Computed values

r²SCAN run on PbRu(PO4)2 in C2/m, #12 finished: mean Bader charge (Pb) = 1.60 e, mean Bader charge (Ru) = 2.02 e, mean Bader charge (P) = 3.86 e, mean Bader charge (O) = -1.42 e
r²SCAN run on ScHf2B6 (scandium hafnium boride) in P6/mmm, #191 finished: mean Bader charge (Sc) = 1.57 e, mean Bader charge (Hf) = 1.70 e, mean Bader charge (B) = -0.83 e